Simulation summary

We ran PBE+D3(BJ) on hexagonal WReS$_2$Te$_2$ (P$\bar{6}$m2, No. 187) and found that its average volume per atom is 20 A^3/atom.

We ran PBEsol on tetragonal Sr$_2$PbTiO$_6$ (P4mm, No. 99) (uniaxially strained by -0.5% along [100]) and found that its average volume per atom is 14 A^3/atom.

When monoclinic Sc$_3$In$_3$AlN$_7$ (Cm, No. 8) is calculated with r2SCAN, the average volume per atom is 12 A^3/atom.

When trigonal MgZn$_3$Se$_2$Te$_2$ (P3m1, No. 156) (ε$_{biax}$ = +1.6% in the (0001) plane) is calculated with AM05, the average volume per atom is 28 A^3/atom.